Computed values

Formula; Space group; Case; Method; Remark; Result
Ni3Sn; Fm-3m; -; DFT-PBEsol; -; "density of states within about 0.2 eV of the Fermi level 0.687 states/eV per atom; mean Fermi velocity 4.732 10⁵ m/s"
TiPbSe; P4/nmm; -; BEEF-vdW; -; density of states within about 0.2 eV of the Fermi level 0.725 states/eV per atom
Re3Ru; P2_1/m, #11; -; vdW-DF-cx; -; density of states within about 0.2 eV of the Fermi level 0.887 states/eV per atom
Sc3O; P6_322, #182; ε_biax = +0.5% in the (0001) plane; DFT-r2SCAN; -; "density of states within about 0.2 eV of the Fermi level 1.256 states/eV per atom; energy relative to the unstrained cell 0.464 meV/atom; mean in-plane stress, positive in tension 0.947 GPa"
AlRhIrMg; F-43m, #216; ε_biax = +2% in the (001) plane; SCAN; -; "density of states within about 0.2 eV of the Fermi level 0.248 states/eV per atom; mean Fermi velocity 10.01 10⁵ m/s; energy relative to the unstrained cell 12.91 meV/atom; mean in-plane stress, positive in tension 7.673 GPa"
Al2Mo5Ti; P-4m2, #115; -; DFT-r2SCAN; -; density of states within about 0.2 eV of the Fermi level 0.517 states/eV per atom
Cu5Pt2Co; I4/mmm, #139; -; DFT-PBEsol; -; "density of states within about 0.2 eV of the Fermi level 0.895 states/eV per atom; largest spin moment on one atom 1.491 μB"
Sn3Ag2In2; I4/mmm, #139; -; DFT-PBEsol; -; density of states within about 0.2 eV of the Fermi level 0.400 states/eV per atom
CuSrAs; P6_3/mmc, #194; -; DFT (LDA); -; density of states within about 0.2 eV of the Fermi level 0.097 states/eV per atom
ordered AgTaSe2.5S0.5; Cm, #8; -2% uniaxial strain parallel to [010]; DFT-PBEsol; -; "density of states within about 0.2 eV of the Fermi level 0.113 states/eV per atom; energy relative to the unstrained cell 2.729 meV/atom; uniaxial stress, positive in tension -1.894 GPa"
L12 Co3Ti; -; -1.5% uniaxial strain parallel to [111]; DFT-PBEsol; doubtful; "density of states within about 0.2 eV of the Fermi level 1.305 states/eV per atom; spin polarisation near the Fermi level -20.35 %; largest spin moment on one atom 0.202 μB; energy relative to the unstrained cell -4.972 meV/atom; uniaxial stress, positive in tension -3.987 GPa"
ordered Mg0.5Zn0.5Pt3; Fm-3m, #225; ε_biax = -1.6% in the (111) plane; DFT-HSE06; -; "density of states within about 0.2 eV of the Fermi level 0.698 states/eV per atom; energy relative to the unstrained cell 10.20 meV/atom; mean in-plane stress, positive in tension -7.231 GPa"